Calculated properties

A neutral C_i center in CSc5Se4 [I4/m, tetragonal] (supercell size: 30 atoms, reference: pure elements) was studied in PET-MAD-S 1.6 (machine-learned potential), where its formation energy equals -0.8 eV.
Within HSE06, a neutral Va_Sc center in CoSc2Si2 [P4/mbm, tetragonal] (supercell size: 30 atoms, reference: pure elements) (remark: doubtful: it includes the strain energy of another functional's geometry) is found to have a formation energy of 3.6 eV.
A neutral In-on-Ti antisite in Ti3Rh2In3 [P-62m] (24-atom cell, from the pure elements) was studied in PBEsol, where its formation energy equals 1.3 eV.
Within r2SCAN, a neutral O interstitial in Ta2NbSbO10 [Cm] (28-atom cell, from the pure elements) (remark: doubtful: it includes the strain energy of another functional's geometry) is found to have a formation energy of 0.6 eV.
Within r2SCAN, a neutral La vacancy in CaLa2Si2 [P4/mbm] (30-atom cell, from the pure elements) is found to have a formation energy of 3.5 eV.
A neutral Va_La center in Al2CLaMn2 [P4/mmm, tetragonal] (supercell size: 24 atoms, reference: pure elements) was studied in mBEEF (remark: doubtful: it includes the strain energy of another functional's geometry), where its formation energy equals 2.7 eV.
A neutral Va_Nb center (next to 8 Ge and 2 Si) in Ge7Nb2SiTi2 [C2, monoclinic] (supercell size: 24 atoms, reference: pure elements) was studied in vdW-DF3-opt1 (remark: doubtful: it includes the strain energy of another functional's geometry), where its formation energy equals 2.7 eV.
Within mBEEF, a neutral Va_As center (site 3 of 3) in As3Ga2In5P4 [Cm, monoclinic] (supercell size: 42 atoms, reference: pure elements) (remark: doubtful: it includes the strain energy of another functional's geometry) is found to have a formation energy of 2.5 eV.
Within r2SCAN, a neutral N interstitial in SrLaRh2N2 [P-4m2] (24-atom cell, from the pure elements) is found to have a formation energy of 1.2 eV.
A neutral Zr_Ti center (site 1 of 4) in N6NbTi4Zr [P3m1, trigonal] (supercell size: 48 atoms, reference: pure elements) was studied in r2SCAN (remark: doubtful: the cells may differ in a second way, such as a distortion that only some of them made, so their differences needn't come from the stated change), where its formation energy equals 0.2 eV.
Within r2SCAN+rVV10, a neutral Cs vacancy in Cs2NiCl5 [I4mm] (32-atom cell, from the pure elements) is found to have a formation energy of 5.9 eV.
Within PBEsol, a neutral Ti vacancy (site 1 of 2) in HfTi2O6 [Cm] (36-atom cell, from the pure elements) is found to have a formation energy of 15.0 eV.